Simulation summary

HSE06 on r²SCAN geometries predicts that an O atom (bonded to 1 In and 2 Zn; to 1 In and 3 Zn without the defect; 3.13 Å from the defect) at an O vacancy (charge 0; the missing O was bonded to 1 Ga and 3 Zn; nearest metals Zn at 1.2 Å, Ga at 1.9 Å, Zn at 2.3 Å, Zn at 2.6 Å and Zn at 3.6 Å) in amorphous In-Ga-Zn-O (In:Ga:Zn = 2:1:2) (remark: such values missed their lab check; a learned potential made the glass) has a ¹⁷O quadrupolar coupling constant C_Q of 4.50 MHz. G0W0@ωB97X-D3(BJ)//ωB97X-D3(BJ) predicts that gaseous Mo(EtCp)2H2 (name: bis(ethylcyclopentadienyl)dihydridomolybdenum) (remark: not checked against measurements) has an electron binding energy of occupied level 7, numbered downward from the highest with degenerate levels taken together of 9.6 eV, an electron binding energy of occupied level 8, numbered downward from the highest with degenerate levels taken together of 12.1 eV, an electron binding energy of occupied level 9, numbered downward from the highest with degenerate levels taken together of 12.2 eV, an electron binding energy of occupied level 10, numbered downward from the highest with degenerate levels taken together of 12.6 eV, an electron binding energy of occupied level 11, numbered downward from the highest with degenerate levels taken together of 13.1 eV and an electron binding energy of occupied level 12, numbered downward from the highest with degenerate levels taken together of 13.7 eV. harmonic transition-state theory on r²SCAN+rVV10//rev-vdW-DF2 predicts that the reaction Mo(CH2CHCH2)Cp(CO)2* → Mo(CH2CHCH2)Cp(CO)* + CO* on Mo(321) precovered with 10.8 H per nm² (1.67 nm² cell) (remark: the same calculation in rev-vdW-DF2 missed its lab check on clean surfaces' barriers; the saddle has no imaginary mode on a rigid slab; may be too fast, as any rise to the separated fragments isn't counted) has a log10 of the reactive sticking probability at 300 °C, assuming no blocking by the layer of 0.0. r²SCAN predicts that the Ge-Ge pair (Ge_Al–Ge_Al) in aluminum nitride (charge 0, atom: Ge with 4 N at 1.81 to 1.89 Å, part of the defect) has a ground-state q_Bader(Ge) of 2.01 e. r²SCAN+rVV10 predicts that the reaction O-H* + Ti(NMe2)4 → O-Ti(NMe2)3* + HNMe2 (first ligand exchange) on hydroxylated MgO(111), with 13.1 bridging OH per nm² (0.91 nm² cell) (remark: crowded by its periodic images) has an out-of-plane dipole moment change per cell from the starting surface to the transition state (outward positive) of -0.60 e Å. r²SCAN+rVV10 gives the band of the symmetric C-H stretch of CH3 bonded to N (the lower in wavenumber of 2 such; 2 modes per cell) at the reacting site after the step SiMe2(NMe2)2 → SiMe2(NMe2)* + NMe2* on (-111)-oriented monoclinic HfO2 with a bare surface (1.3 nm² cell) (remark: the product may have lower forms) an average length of the stretching bonds of 1.105 Å and an axial component of the bond's Cartesian interatomic force constant of 26.3 eV/Å². r²SCAN gives a Mo dopant on a Hf site in hafnium carbide (Fm-3m) (rich limits set by the pure elements or spontaneous vacancies, ignoring other compounds) (remark: not checked against measurements) a heat of solution of bulk molybdenum at the Hf-rich limit of 1.46 eV and a heat of solution of bulk molybdenum at the C-rich limit of 0.01 eV. DD-PBE0 on HSE06 geometries gives the C-Sc pair (C_Si–Sc_Si) in 4H-silicon carbide (4H polytype, charge 0, spin 1/2, on the hexagonal site of Si and the quasi-cubic site of Si, about Cs symmetry, nucleus: Sc with 4 C at 2.10 to 2.23 Å, part of the defect, 3.0 Å from the atom with the most spin) (remark: transition-metal guests' couplings missed their lab check) a Fermi contact hyperfine coupling of ⁴⁵Sc of 1.84 MHz and an anisotropic hyperfine constant b of ⁴⁵Sc (A∥ = a + 2b) of 1.56 MHz.